With CCSD(T)//ωB97X-D3(BJ), we obtain for SnH(SiH$_{3}$) → Sn(SiH$_{3}$) + H (gas phase) (remark: not checked against measurements) a bond dissociation energy at 0 K of 2.56 eV. With r2SCAN+rVV10//rev-vdW-DF2, we obtain for a CH$_{3}$CH$_{2}$CH$_{3}$ surface species on C54-TiSi$_{2}$(131) with Si and Ti in the outermost layer (axis lengths a < b < c) (remark: the same calculation in rev-vdW-DF2 missed its lab check on binding energies) a harmonic free energy of adsorption at 10 Pa (200 °C) of 0.40 eV, a harmonic free energy of adsorption at 10 Pa (300 °C) of 0.63 eV and a harmonic free energy of adsorption at 10 Pa (400 °C) of 0.85 eV. Calculations on an O atom (bonded to 2 In and 1 Ga; 3.68 Å from the defect) at interstitial H (charge +1; as a hydroxyl; nearest metals Ga at 2.4 Å, In at 2.7 Å, Ga at 2.8 Å, In at 2.9 Å and In at 3.1 Å) in amorphous indium-gallium oxide (1:1 In:Ga) with r²SCAN (remark: such values missed their lab check; a learned potential made the glass; includes a lasting rearrangement of the glass) yield a quadrupole coupling C_Q of ¹⁷O of 6.02 MHz and a field-gradient asymmetry η of 0.20. Calculations on dissociative ionization of gaseous LuCl by electron impact to give Lu + Cl⁺ + 2 e⁻ with B2GP-PLYP-D3(BJ)//ωB97X-D3(BJ) (remark: not checked against measurements; includes a large, rough spin-orbit shift; an atom's spin-orbit lowering may be too small) yield a thermochemical threshold energy at 0 K of 18.61 eV.